DFT results

rev-vdW-DF2//r2SCAN+rVV10 predicts that a full inhibitor layer of 1-hexene (bound by BuCHCH2 → C6H11* + ½ H2) on bare Cu(111) slab (grafting density 2.7 molecules/nm², 1.48 nm² simulation cell) (remark: r2SCAN+rVV10 missed its lab check on layers' densities and losses; the full layer is unfavourable at 200 °C and 100 Pa) has a total reaction energy of the layer divided by its number of molecules of 0.02 eV and a ΔEr of re-attaching the weakest-held molecule of 0.05 eV.